Calculated properties

Crystal & System & Functional & Remark & ΔE relative to the polar Pca2_1 phase [meV per formula unit] \\
\hline
Nd-doped antipolar orthorhombic Pbca HfO2 with 12.5% Nd on the cation sites and 3.12% charge-compensating O vacancies on the O sites & stress-free, one quasi-random Hf28Nd4O62 cell & HSE06 on r2SCAN+rVV10 geometries & not checked against measurements; the polar phase is strongly distorted & 0.8 \\